Simulation summary

Formula & System & Theory & Remark & Result \\
\hline
Si(110) with H termination away from the reaction site & reaction Ge2H6(g) → GeH3* + GeH3* (dissociative adsorption; GeH3 goes to the Si atom and GeH3 to the Ge atom) at two bonded surface atoms (bare Si and bare Ge), cell cross-section 1.25 nm² parallel to the surface & transition-state theory on RPBE//r2SCAN+rVV10 & r2SCAN+rVV10 missed its lab check on barriers & log10 r (r in s⁻¹ per free site), from the gas phase at 1 Torr and 400 °C -4.4; log10 r (r in s⁻¹ per free site), from the gas phase at 1 Torr and 600 °C -3.0; log10 r (r in s⁻¹ per free site), from the gas phase at 1 Torr and 800 °C -2.1; log10 r (r in s⁻¹ per free site), from the gas phase at 1 Torr and 1000 °C -1.4 \\
otherwise Cl-covered Si(001)-2×1 & reaction SiCl4(g) → SiCl3* + Cl* (dissociative adsorption) at the two atoms of one dimer (bare Si and bare Si), 2.36 nm² cell & transition-state theory on HSE06-D3(BJ)//r2SCAN+rVV10 & r2SCAN+rVV10 missed its lab check on barriers & log10 of the barrier-crossing rate in s⁻¹ per vacant site from the gas phase at 400 °C and 1 Torr 1.5; log10 of the barrier-crossing rate in s⁻¹ per vacant site from the gas phase at 600 °C and 1 Torr 1.6; log10 of the barrier-crossing rate in s⁻¹ per vacant site from the gas phase at 800 °C and 1 Torr 1.6; log10 of the barrier-crossing rate in s⁻¹ per vacant site from the gas phase at 1000 °C and 1 Torr 1.7; lg(k/s⁻¹) for passage over the barrier from the adsorbed state at 400 °C 8.1; lg(k/s⁻¹) for passage over the barrier from the adsorbed state at 600 °C 9.0 \\
amorphous SiO2 with a surface OH concentration of 4.1 × 10¹⁴ cm⁻² & etch step (*O)3Si(OH) + HF(g) → (*O)2SiF(OH) + *OH (HF breaking the Si-O back bond), four-coordinate silicon site, initial bond distances to oxygen 1.59, 1.61, 1.64 and 1.65 Å, 1.45 nm² cell & transition-state theory on r2SCAN+rVV10 & this method missed its lab check on barriers; a higher saddle may lie on the way; one patch of a glass that a learned potential made; one site of one small amorphous model; the surface is metastable, as it has a lower form & log10 r (r in s⁻¹ per free site) from the gas phase at 1 Torr, 250 °C -3.7; log10 r (r in s⁻¹ per free site) from the gas phase at 1 Torr, 600 °C -1.3; lg(k/s⁻¹) at 25 °C, reactant already adsorbed -9.6; lg(k/s⁻¹) at 250 °C, reactant already adsorbed 0.0; lg(k/s⁻¹) at 600 °C, reactant already adsorbed 5.1 \\
a-Si3N4 (NH2 areal density = 4.3 nm⁻², NH areal density = 4.3 nm⁻²) & etch step (*N)3SiF + HF(g) → (*N)2SiF2 + *NH (HF breaking the Si-N back bond), at the Si atom initially bonded to one F (1.61 Å) and three N (1.74, 1.74, 1.75 Å), 1.75 Å bond cleaved, 1.16 nm² surface cell & transition-state theory on HSE06-D3(BJ)//r2SCAN+rVV10 & r2SCAN+rVV10 missed its lab check on barriers; its edge-sharing tetrahedra may be unusually reactive; one patch of a glass that a learned potential made; one site of one small amorphous model; the surface is metastable, as it has a lower form & log₁₀ of the barrier-crossing rate (s⁻¹ per free site) from the gas phase at 250 °C and 1 Torr -10.4; log₁₀ of the barrier-crossing rate (s⁻¹ per free site) from the gas phase at 600 °C and 1 Torr -5.2; log10 of the rate constant in s⁻¹ for passage from the adsorbed state through the TS at 25 °C -19.9; log10 of the rate constant in s⁻¹ for passage from the adsorbed state through the TS at 250 °C -6.2; log10 of the rate constant in s⁻¹ for passage from the adsorbed state through the TS at 600 °C 1.1 \\
clean Si(001)-(2×1) surface & reaction AsH3(g) → AsH2* + H* (dissociative adsorption; AsH2 goes to the Si atom and H to the P atom) at the two atoms of one dimer (bare Si and bare P), cell cross-section 2.36 nm² parallel to the surface & transition-state theory on rev-vdW-DF2//r2SCAN+rVV10 & r2SCAN+rVV10 missed its lab check on barriers & log10 r (r in s⁻¹ per free site), from the gas phase at 1 Torr and 400 °C 2.1; log10 r (r in s⁻¹ per free site), from the gas phase at 1 Torr and 600 °C 2.3; log10 r (r in s⁻¹ per free site), from the gas phase at 1 Torr and 800 °C 2.5; log10 r (r in s⁻¹ per free site), from the gas phase at 1 Torr and 1000 °C 2.7 \\
Ge(100)-(2×1), with one H on each dimer atom & reaction Ge-H* + SiCl4 → Ge-SiCl3* + HCl (ligand exchange on a hydrogen-ended surface), 1.28 nm² cell & transition-state theory on ωB97M-V//r2SCAN+rVV10 & not checked against measurements & log10 r (r in s⁻¹ per free site), from the gas phase at 1 Torr and 100 °C -20.0; log10 r (r in s⁻¹ per free site), from the gas phase at 1 Torr and 200 °C -15.3; log10 r (r in s⁻¹ per free site), from the gas phase at 1 Torr and 300 °C -12.1; log10 r (r in s⁻¹ per free site), from the gas phase at 1 Torr and 400 °C -9.9; common logarithm of the rate constant in s⁻¹ for the adsorbed reactant to cross the barrier at 100 °C -14.2; common logarithm of the rate constant in s⁻¹ for the adsorbed reactant to cross the barrier at 200 °C -8.4 \\
GaN(0001), with OH on three in four of the top Ga atoms and H2O on the rest & etch step *Ga + *OH + HCl(g) → *Ga-Cl + H2O(g) (HCl turning OH into H2O), 1.05 nm² cell & transition-state theory on ωB97M-V//r2SCAN+rVV10 & not checked against measurements; a higher saddle may lie on the way; other bonds change too; the polar slab has an unscreened field; the products lie above the transition state; the saddle covers only a later part of the step; the saddle may be that of another motion; the surface is metastable, as it has a lower form & log10 r (r in s⁻¹ per free site) from the gas phase at 1 Torr, 250 °C 3.6; log10 r (r in s⁻¹ per free site) from the gas phase at 1 Torr, 600 °C 2.5; log10 of the first-order rate constant for the step from the initial state, in s⁻¹, at 25 °C 11.3; log10 of the first-order rate constant for the step from the initial state, in s⁻¹, at 250 °C 11.7; log10 of the first-order rate constant for the step from the initial state, in s⁻¹, at 600 °C 12.0 \\